First-principles data

r2SCAN predicts that BaSr3RhAu (Pmm2) has an atomic volume of 35.7 Å³/atom.
MACE-MPA-0 (machine-learned potential) predicts that Mg5Sc3 (I4/mmm) has an atomic volume of 22.9 Å³/atom.
rVV10 predicts that GaSe2 (P-1) (remark: doubtful: it relaxed to a cell whose proportions differ from the given one's by over 8%) has an atomic volume of 26.4 Å³/atom.
SevenNet-0+D3(BJ) (machine-learned potential) predicts that Ca2CuF8 (C2/m) has an atomic volume of 13.2 Å³/atom.
MACE-MPA-0 (machine-learned potential) gives Hf2VMo3Si3 (Amm2) an atomic volume of 15.6 Å³/atom.
MACE-MPA-0 (machine-learned potential) predicts that LaPtNi3Pd (Imma) has an atomic volume of 16.3 Å³/atom.
PBEsol gives Lu3ScNi2Ga2 (I4mm) an atomic volume of 18.3 Å³/atom.
EAM (force field) gives CoNi5Cu10 (Cmmm) an atomic volume of 11.5 Å³/atom.
PBEsol predicts that In4GaAs5 (R3m) has an atomic volume of 27.1 Å³/atom.
MACE-MPA-0 (machine-learned potential) gives Cs2ThI6 (P-3m1) an atomic volume of 52.1 Å³/atom.
HISS gives CaS2 (Immm) an atomic volume of 23.4 Å³/atom.
PET-OMat-S (machine-learned potential) predicts that Ca2Mg3Y (P4/mmm) has an atomic volume of 29.8 Å³/atom.
HSE06 gives Ba2ZrMnO6 (Fm-3m) (remark: not the ground state) an atomic volume of 13.0 Å³/atom.
r2SCAN predicts that Sr2Ag (I4/mcm) has an atomic volume of 38.2 Å³/atom.
r2SCAN gives K4CdP2 (R-3m) an atomic volume of 36.1 Å³/atom.
MACE-MPA-0 (machine-learned potential) gives HfAu5 (C2/m) an atomic volume of 18.4 Å³/atom.